Computed values

* adsorbate-free Si(100) reconstructed p(2×2) with buckled dimers, reaction MgCp2 → Mg(C5H5)* + C5H5* (dissociative adsorption), surface cell area 1.18 nm²: rev-vdW-DF2//r2SCAN+rVV10 (remark: r2SCAN+rVV10 missed its lab check on barriers) activation barrier relative to an intermediate 0.66 eV, apparent barrier referenced to separated reactants -0.99 eV, reverse barrier from an intermediate 0.66 eV
* OH-terminated α-cristobalite SiO2(101), 4.9 single SiOH/nm², reaction O-Mo(NtBu)2(NMe2)* + H2O + H2O → O-Mo(NtBu)2(OH)* + HNMe2 + H2O (co-reactant's ligand exchange; following O-H* + Mo(NtBu)2(NMe2)2 → O-Mo(NtBu)2(NMe2)* + HNMe2; the grafted Mo is bonded to one O of the surface), surface cell area 1.63 nm²: r2SCAN+rVV10 (remark: this method missed its lab check on barriers) Ea (relative to the adsorbed state) 0.04 eV, apparent barrier referenced to separated reactants -0.77 eV, reverse barrier from the adsorbed products 0.72 eV, overall energy barrier including desorption (largest rise from any state to a later one) 1.70 eV
* dimerized (100) face of Si0.5Ge0.5 (2×1 reconstruction, every dimer atom singly H-terminated), reaction Ge-H* + SiHCl3 → Ge-Cl* + SiH2Cl2, 1.22 nm² surface unit cell: r2SCAN+rVV10 (remark: this method missed its lab check on barriers; one random arrangement of the alloy) activation energy Ea referenced to the adsorbed state 1.42 eV, transition-state energy referenced to the reactants at infinite separation 1.10 eV
* β-Si3N4(0001) with mixed OH/NH termination (6.0 and 6.0 groups per nm², respectively), reaction C3H9Si* + H2O → C3H10OSi + H* at a full inhibitor layer of (dimethylamino)trimethylsilane (bound by SiMe3(NMe2) + H* → SiC3H9* + C2H7N; 2.0 per nm²), 1.50 nm² surface unit cell: ωB97M-V//r2SCAN+rVV10 (remark: r2SCAN+rVV10 missed its lab check on layers' densities and losses; the slab has a lower form) activation energy Ea referenced to the adsorbed state 1.57 eV, transition-state energy referenced to the reactants at infinite separation 1.17 eV, reaction energy from the separated reactants to the adsorbed products -0.19 eV, reaction energy between isolated reactants and isolated products 0.64 eV, ΔE_des (gaseous product) 0.83 eV
* (2×2) reconstruction of clean GaAs(111)B, reaction Al(CH3)3(g) → Al(CH3)2* + CH3* (dissociative adsorption) at two atoms of one trimer (bare As and bare As), surface cell area 1.66 nm²: HSE06-D3(BJ)//r2SCAN+rVV10 (remark: r2SCAN+rVV10 missed its lab check on barriers) Ea (relative to the adsorbed state) 1.45 eV, apparent barrier referenced to separated reactants 0.65 eV, ΔE‡_rev 1.86 eV, Ea,overall (largest energy increase from any state to a later one) 1.45 eV
* H-passivated Ge(100)-(2×1), each dimer atom bonded to one H, reaction Ge-H* + InMe3 → Ge-InMe2* + CH4 (ligand exchange on a hydrogen-ended surface), surface cell area 1.28 nm²: RPBE//r2SCAN+rVV10 (remark: not checked against measurements) Ea (relative to the adsorbed state) 0.90 eV, apparent barrier referenced to separated reactants 1.26 eV, reverse barrier from the adsorbed products 2.19 eV, overall energy barrier including desorption (largest rise from any state to a later one) 1.26 eV
* amorphous Al2O3 with 7.2 OH per nm², reaction O-[C4H12NSi]* + Mo(NtBu)2(NMe2)2 → O-Mo(NtBu)2(NMe2)* + [C4H12NSi]NMe2 (Mo(NtBu)2(NMe2)2 = bis(tert-butylimido)bis(dimethylamido)molybdenum) at a full inhibitor layer of bis(dimethylamino)dimethylsilane (bound by SiMe2(NMe2)2 + H* → SiC4H12N* + C2H7N; 1.8 per nm²), 1.11 nm² cell: rev-vdW-DF2//r2SCAN+rVV10 (remark: not checked against measurements; a higher saddle may lie on the way; an unconfirmed saddle; crowded by its periodic images; one patch of a glass that a learned potential made; the slab has a lower form) activation energy Ea referenced to the adsorbed state 3.47 eV
* clean W(110) surface, reaction CH3S* → CH3* + S* at a full inhibitor layer of methanethiol (bound by MeSH → CH3S* + ½ H2; 8.1 per nm²), 1.48 nm² surface unit cell: rev-vdW-DF2//r2SCAN+rVV10 (remark: r2SCAN+rVV10 missed its lab check on layers' densities and losses; a higher saddle may lie on the way; other bonds change too) activation energy 0.83 eV